{"formula": "GaN (gallium mononitride)", "case": "As(N)–Cd(Ga), charge 0, spin 1/2, about Cs symmetry, nucleus: Ga with 4 N at 1.91 to 1.97 Å, 3.31 Å from the atom with the most spin", "xc": "PBEsol on HSE06 geometries", "remark": "the isotropic part lacks core polarization", "gallium-69 contact hyperfine constant [MHz]": -8.57, "dipolar hyperfine coupling T(⁶⁹Ga) (A∥ = A_iso + 2T) [MHz]": 0.51}
{"formula": "Ta_Hf point defect close to the interface of amorphous HfO2 on amorphous SiO2", "case": "0.1 Å into the amorphous HfO2 from interface 2, at a site bonded to 7 O", "xc": "HSE06", "remark": "one site in one model; this method missed its lab check", "a_iso (181Ta, atom with the most spin, q = -2) [MHz]": -124.3}
{"formula": "pristine AlN(10-10)", "case": "W atom (in C10H24N3W; bonded to 3 N, and to 3 N and Al of the surface) of reacted W(NtBu)2(NMe2)2 (split into C10H24N3W (on Al and N) and C2H6N (on Al)), coverage 0.59 per nm²", "xc": "r2SCAN on r2SCAN+rVV10 geometries", "remark": "other products may be lower", "ground-state Bader charge of W [e]": 2.41}
{"formula": "clean TiN(100)", "case": "ordered monolayer of the carboxylic acid C12H25NO2 (R-COOH → RCOO* + ½ H2, R = 11-aminoundecyl), 3.74 molecules per nm², 1 per cell", "xc": "rev-vdW-DF2", "remark": "this kind of calculation missed its lab check; such changes were mostly too negative", "WF shift vs. uncoated substrate [eV]": -0.32}
{"formula": "m-hafnium(IV) oxide", "case": "F(O)–Nb(Hf), charge +1, spin 1/2, on the O site with 3 Hf at a mean 2.08 Å, about C1 symmetry, nucleus: Nb with 6 O at 1.99 to 2.21 Å and 1 F at 2.22 Å, part of the defect and with the most spin", "xc": "DD-PBE0 on HSE06 geometries", "remark": "transition-metal guests' couplings missed their lab check; the orbital term is left out, and may be large", "dipolar ⁹³Nb hyperfine coupling T (A∥ = A_iso + 2T) [MHz]": -109}
{"formula": "a shorted capacitor of tetragonal (P4mm) PbZr0.5Ti0.5O3 (001) between TiC(001) electrodes", "case": "16 cation planes thick, ending in (Zr,Ti)O2 below and PbO above, ordered alloy, rock-salt TiC strained to fit the film, abrupt single-domain model, polarized toward the top interface, at the interface that the polarization points away from", "xc": "r2SCAN+rVV10", "remark": "not checked against measurements; the electrode is strained by up to 7.7%", "interlayer spacing between the last cation layer of the film and the first electrode layer [angstrom]": 2.46, "first-layer buckling of the electrode [angstrom]": 0.26, "Bader charge per unit area of the electrode half nearer the interface [e/nm²]": 1.85, "mean O Bader charge (outermost O sites of the film) [e]": -1.27, "signed distance from the film's outermost cation plane to its outermost oxygen atom (outward positive) [angstrom]": 0.37}
{"formula": "a regular Si-O bond near the interface of orthorhombic Hf0.5Zr0.5O2(100) on amorphous SiO2", "case": "0.1 Å into the amorphous SiO2 from interface 2, total charge 0, reaction: among the atoms of Si-O + H2, a step that breaks Si-O and H-H and forms Zr-O, Si-H and O-H", "xc": "RPBE", "remark": "one path at one site in one model; a more direct path may be much lower; not checked against measurements", "forward reaction barrier [eV]": 2.85, "activation energy for the reverse reaction, Ea,r [eV]": 0.82}
{"formula": "zinc-blende GaAs", "sg": "F-43m", "case": "vacancy of As next to interstitial H, net spin 1 μB at charge +1 and 0 μB at charge 0", "xc": "r2SCAN", "remark": "one charge is never the lowest (negative U); one vibration describes it poorly; such values missed their lab check", "effective mode energy in charge state +1, one-dimensional +1/0 configuration coordinate [meV]": 9, "SHR in charge state 0, from the geometry of charge state +1": 48, "effective mode energy in charge state 0, one-dimensional +1/0 configuration coordinate [meV]": 14, "full width at half maximum of the emission band at 0 K for electron capture at charge +1 [eV]": 0.11}
{"formula": "amorphous Ga2O3", "case": "O atom (bonded to 3 Ga; 3.08 Å from the defect) (the lower in coupling of 2 such) at an O vacancy holding one H (charge +1; as H on metal; the missing O was bonded to 3 Ga; nearest metals Ga at 1.6 Å, Ga at 2.8 Å, Ga at 3.0 Å, Ga at 3.1 Å and Ga at 3.3 Å)", "xc": "HSE06 on r2SCAN geometries", "remark": "such values missed their lab check; a learned potential made the glass", "¹⁷O QCC (C_Q) [MHz]": 5.44}
{"formula": "a free-standing (101) film of 6 cation layers cut from tetragonal (P42/nmc) Hf0.5Zr0.5O2", "case": "indexed on a 3.6 × 3.6 × 5.2 Å cell, Hf and Zr in alternate planes, 1×2 cell, bare, doped with 1 Si for Hf per 90 Å² cell, dopants in the outermost cation layer at the face with the lower vacuum level before doping", "xc": "PBEsol on r2SCAN+rVV10 geometries", "remark": "not checked against measurements", "E_sol (α-cristobalite in, m-HfO2 out) [eV per Si]": 0.510, "vacuum-level offset relative to its undoped value (high-E_vac face minus low-E_vac face, labelled prior to doping) [eV]": -0.29}
{"formula": "a-In-Zn-O (cation ratio In:Zn = 1:2)", "case": "In atom (bonded to 5 O; to 6 O without the defect; 3.31 Å from the defect) at an O vacancy (charge +2; the missing O was bonded to 4 Zn; nearest metals Zn at 2.0 Å, Zn at 2.4 Å, Zn at 2.8 Å, Zn at 2.8 Å and Zn at 3.1 Å)", "xc": "r2SCAN", "remark": "such values missed their lab check, which had only other elements; a learned potential made the glass; includes a lasting rearrangement of the glass; the sign means little, as η is near 1", "C_Q (e²qQ/h) of ¹¹⁵In [MHz]": 235, "ηQ": 0.99}
{"formula": "gaseous WH2F", "case": "name: fluorodihydridotungsten", "xc": "binary-encounter-Bethe (BEB) theory on G0W0 levels//ωB97X-D3(BJ)", "remark": "not checked against measurements", "maximum total electron ionization cross section σ_max [Å²]": 7.86, "electron impact energy at maximum σ_ion [eV]": 74}
{"formula": "α-Al2O3", "sg": "R-3c", "case": "Hf on Al's site next to a vacancy of Al, charge -3, spin 1/2, about C1 symmetry, nucleus: Al with 6 O at 1.81 to 2.03 Å, 3.57 Å from the atom with the most spin", "xc": "DD-PBE0 on HSE06 geometries", "remark": "the sign means little, as η is near 1", "quadrupole coupling constant CQ(²⁷Al) [MHz]": -4.86}
{"formula": "manganese-doped R3m InGaZnO4 with a dopant concentration of 1.4×10²¹ cm⁻³ (11.1% of the gallium sites)", "case": "crystal with Ga and Zn in separate layers, periodic array of neutral dopants, at the undoped r2SCAN lattice, no spin-orbit coupling", "xc": "HSE06 on r2SCAN geometries", "remark": "not checked against measurements; other states lie between the host-like edges", "calculated change in the gap between the host-like VBM and CBM on doping [eV]": 0.079, "calculated minimum filled-to-empty band gap E_gap of the doped material across the Brillouin-zone sampling points [eV]": 3.014}
{"formula": "elementary step (CH3)2NNH2* → N(CH3)2* + NH2* over Ir(111) in the presence of 7.8 preadsorbed NH species per nm²", "case": "1.03 nm² cell", "xc": "harmonic transition-state theory on r2SCAN+rVV10//rev-vdW-DF2", "remark": "the same calculation in rev-vdW-DF2 missed its lab check on clean surfaces' barriers; the layer has a lower arrangement that the search missed; any barrier to entering the layer is left out; may be too fast, as any rise to the separated fragments isn't counted", "base-10 logarithm of the reaction probability per incident gas molecule at 300 °C, if not blocked by the layer": -2.6}
{"formula": "initially bare Al(111), then modified (added F: 21.8 per nm²)", "case": "recoil ejection of AlF from the surface, kick along the outward normal to the group AlF as a whole with ligands that it shared with its neighbours, which has 3 Al-Al, 5 Al-F and 1 F-Al bonds to the surface and whose Al lies 1.01 Å below the highest atom, 0.83 nm² cell at 0 K, one trajectory after a recoil of 12.74 eV, the departing fragment being the kicked atoms with any ligands that hung on them, less any that have broken away", "xc": "r2SCAN molecular dynamics", "drag-back force on the escaping fragment at 7.55 fs [eV/Å]": 6.99, "drag-back force on the escaping fragment at 16.08 fs [eV/Å]": 4.44, "drag-back force on the escaping fragment at 25.89 fs [eV/Å]": 3.48, "drag-back force on the escaping fragment at 37.77 fs [eV/Å]": 3.81, "drag-back force on the escaping fragment at 51.24 fs [eV/Å]": 0.62, "drag-back force on the escaping fragment at 67.04 fs [eV/Å]": 1.54}
{"formula": "germanium-doped R3m InGaZnO4 with a dopant concentration of 1.4×10²¹ cm⁻³ (11.1% of the zinc sites)", "case": "crystal with Ga and Zn in separate layers, periodic array of neutral dopants, at the undoped r2SCAN lattice, site symmetry m, no spin-orbit coupling", "xc": "r2SCAN", "remark": "not checked against measurements", "ratio of free-electron concentration to dopant concentration": 2}
{"formula": "Ge(001)-(2×1) slab with the remaining surface sites passivated by chlorine", "case": "band of the Ge-H stretch of GeH bonded to three Ge (one mode per cell) at the reacting site after the step SiH4(g) → SiH3* + H* (at the two atoms of one dimer (bare Ge and bare Ge)), 2.6 nm² cell", "xc": "rev-vdW-DF2", "remark": "the product may have lower forms", "ω_harm [cm⁻¹]": 2004}
{"formula": "GaS (gallium monosulfide)", "sg": "P63/mmc, #194", "case": "β-GaS-type structure, in tension along [0001], other stresses relaxed", "xc": "optB88-vdW", "true tensile stress σ at ε = 1% [GPa]": 0.34, "true tensile stress σ at ε = 2.5% [GPa]": 0.73, "true tensile stress σ at ε = 5% [GPa]": 1.15, "true tensile stress σ at ε = 7.5% [GPa]": 1.34, "true tensile stress σ at ε = 8.1% [GPa]": 1.35, "true tensile stress σ at ε = 8.8% [GPa]": 1.37}
{"formula": "substitutional Sn at the Ti site 3.1 Å below the Si/Ti-terminated TiSi(210) surface", "case": "axes b < c < a", "xc": "RPBE on rescaled rev-vdW-DF2 geometries", "remark": "the same calculation in rev-vdW-DF2 missed its lab check on pure metals", "energy change on replacing one titanium atom with tin (source: solid α-tin, sink: solid titanium) [eV]": 3.91, "impurity segregation energy, E(this site) − E(same site type 5.1 Å deep) [eV]": -0.63}
{"formula": "W(CH3)6 adsorbed on Si-terminated tetragonal WSi2(112) precovered with 14.5 Si per nm²", "case": "1.24 nm² cell", "xc": "rev-vdW-DF2", "remark": "this method missed its lab check on clean surfaces; an adsorbed state may be short-lived; the search may have missed a lower arrangement of the layer; it binds differently on the clean surface", "change in adsorption energy relative to the clean surface (positive = weaker binding) [eV]": -0.10}
{"formula": "the aqueous equilibrium [Mo(H2O)6]³⁺ + H3SiO4⁻ ⇌ [Mo(H3SiO4)(H2O)5]²⁺ + H2O", "case": "ligand, in any protonation state: silicate", "xc": "ωB97M-V/SMD//B3LYP-D4 with no outer waters", "remark": "this method missed its lab check; the method's mean absolute error on like measurements is 9.3 log units", "log10 of the stability constant at 25 °C": 18.6, "standard Gibbs energy of reaction (ΔrG°) at 25 °C [kJ mol⁻¹]": -106.1}
{"formula": "the reaction Ru(C6H6)(chd)* → Ru(cyclo[CH2CHCHCHCHCH])(C6H6)* + H* on Ru(10-11)", "case": "chd: 1,3-cyclohexadiene", "xc": "RPBE//rev-vdW-DF2", "remark": "this method puts whole depositions too far uphill; an adsorbate's ring lies on the surface, and has nearly left its metal", "ΔrE for separately adsorbed species [eV]": -2.15}
{"formula": "cubic BN (F-43m) with Se on 6.25% of the N sites (5.3×10²¹ cm⁻³)", "case": "periodic array of neutral dopants, at the undoped r2SCAN lattice, no spin-orbit coupling", "xc": "TASK on r2SCAN geometries", "remark": "the same calculation in HSE06 missed its lab check", "rigid-band conductivity effective mass of the pure host at the same free-electron density [m_e]": 0.456, "unscreened Drude plasma frequency of the pure host with equivalent rigid-band electron doping [eV]": 4.01}
{"formula": "(2×1) Si(100) with one chlorine atom chemisorbed on each atom of the surface dimers", "case": "etch step (*Si)2(*SiCl)SiCl + HCl(g) → (*Si)2SiCl2 + *SiHCl (HCl breaking the Si-Si dimer bond; doped with As; As in place of a subsurface Si, two bonds from the site), 1.18 nm² cell", "xc": "HSE06-D3(BJ)//r2SCAN+rVV10", "remark": "a state is metallic, and so sensitive to the k-mesh; its electronic state is in doubt; its k-points omit Γ, so the gap may be too wide", "calculated electronic gap of the starting thin slab model, counting surface states [eV]": 0.00, "calculated HOMO–LUMO gap of the thin slab at the transition state, including surface states [eV]": 0.00}
{"formula": "4H-SiC(11-20), clean before adsorbing 18.6 F nm⁻²", "case": "removal of one surface atom as SiF3(g), 1.07 nm² cell", "xc": "r2SCAN+rVV10", "remark": "not checked against measurements; a rebuilt layer, which a real surface needn't reach; an upper bound", "removal energy of the most easily removed site found, with surface species providing any ligands [eV]": 3.43}
{"formula": "SiH3SiH2 adsorbed on Mo(321) precovered with 5.4 Si per nm²", "case": "1.11 nm² cell", "xc": "r2SCAN+rVV10//rev-vdW-DF2", "remark": "the same calculation in rev-vdW-DF2 missed its lab check on clean surfaces; a bond is so stretched that an adsorbate may be little more than its pieces", "formation energy ΔEf with respect to gaseous SiH4 and H2 [eV]": -3.17}
{"formula": "the gas-phase dissociative ionization e⁻ + MgCl(NEtMe) → Mg(NEtMe)⁺ (rearranged) + Cl + 2 e⁻", "xc": "r2SCAN-D4//ωB97X-D3(BJ)", "remark": "not checked against measurements", "thermochemical threshold Eth(0 K) [eV]": 11.49}
{"formula": "vapor-phase ligand metathesis of RuOF4 with SiCl4 giving RuOClF3 and SiCl3F", "xc": "PBE0-D3(BJ)//ωB97X-D3(BJ)", "remark": "not checked against measurements", "enthalpy of activation at 298 K (singlet pathway, from separated reactants) [kJ mol⁻¹]": 60.1}
{"formula": "indium gallium arsenide InGaAs2", "case": "Ga primary knock-on atom (PKA), CuAu-ordered zinc blende structure, bonded to 4 As, 144-atom cell at 0 K, kicked about 3° off [111], 5° from pointing at a bonded neighbour, on a line that passes 0.2 Å from the As atom 2.5 Å ahead, one trajectory after a recoil of 13.1 eV", "xc": "r2SCAN molecular dynamics", "potential energy relative to the perfect crystal at 57.5 fs [eV]": 4.49, "potential energy relative to the perfect crystal at 87.9 fs [eV]": 8.38, "potential energy relative to the perfect crystal at 131 fs [eV]": 9.28, "potential energy relative to the perfect crystal at 196.89 fs [eV]": 10.19, "potential energy relative to the perfect crystal at 294.39 fs [eV]": 9.24, "potential energy relative to the perfect crystal at 436.89 fs [eV]": 8.79}
{"formula": "glassy La2Si2O7", "case": "one H2O molecule, at one cell's bottleneck, in a ring of 2 La, 4 Si and 6 O atoms, centred 1.7 Å from the nearest atom of the undisturbed glass, closest contact H to O 1.52 Å", "xc": "rev-vdW-DF2 on r2SCAN+rVV10 geometries", "remark": "not checked against measurements; a learned potential made the glass; for the intact gas, which may also react with the glass; a lower path may be missing", "permeation activation energy EP (maximum along the most favorable pathway through the glass, measured from the free gas) [eV]": 1.14}
{"formula": "amorphous multicomponent oxide with In, Ga and Zn cations in a mole ratio of 2:1:3", "case": "O atom (neighbours In at 2.15 Å (which has 6 O), In at 2.18 Å (6 O), In at 2.22 Å (6 O), In at 2.28 Å (5 O)), defect-free, quenched sample 3, 1 eV broadening, energy scale calibrated to ZnO's measured peak", "xc": "r2SCAN with half a core hole", "remark": "not checked against measurements; a learned potential made the glass", "O K-edge XAS peak cross-section (1st of 5 peaks) [Mb]": 0.94, "O K-edge XAS peak cross-section (peak 2 of 5) [Mb]": 1.08, "O K-edge absorption cross section at the 3rd of 5 peaks [Mb]": 0.80, "peak absorption cross section σ_peak at the oxygen K edge (4th peak out of 5) [Mb]": 0.81, "peak absorption cross section σ_peak at the oxygen K edge (5th peak out of 5) [Mb]": 0.49}